Computed values

r2SCAN run on IrPtGeSi [Pmn21] finished: unit-cell parameter a = 3.608 Å, b lattice parameter = 5.512 Å, lattice constant c = 6.137 Å, theoretical density = 13.28 g/cm³, mean nearest-neighbour distance = 2.436 Å, minimum nearest-neighbour distance = 2.403 Å
PBE run on Ta2NbC3 [I4/mmm] finished: unit-cell parameter a = 3.165 Å, lattice constant c = 13.47 Å, theoretical density = 12.08 g/cm³, mean nearest-neighbour distance = 2.223 Å, minimum nearest-neighbour distance = 2.207 Å